Calculated properties

bare W(110), surface W atom (bonded to 10 W, and to Cl and Mo of the adsorbate; 0.1 Å above the adsorbate-free surface's top heavy atom; one of 2 alike) beside reacted MoCl5 (split into Cl2Mo (on W) and 3 × Cl (on W)), coverage 0.88 per nm²; PBEsol ΔSCF on r2SCAN+rVV10 geometries (remark: its lab check passed, but had no case like this; other products may be lower); W 4f7/2 core-electron binding energy (CEBE) from EF on a scale anchored to one measured line 31.38 eV; ΔEB(W 4f7/2) relative to the substrate line -0.01 eV